{"formula": "FeCo2SnN", "sg": "P4/mmm", "xc": "r2SCAN", "imaginary part of the interband dielectric function at 3 eV": 17, "imaginary part of the interband dielectric function at 5 eV": 13}
{"formula": "C10H18CdN4O8", "sg": "C2/m", "xc": "r2SCAN+rVV10", "band gap pressure coefficient [meV/GPa]": -103, "computed derivative of the band gap with respect to ln V [eV]": 2.06, "computed aV (lowest direct gap) [eV]": 1.60, "bulk modulus B [GPa]": 19.9}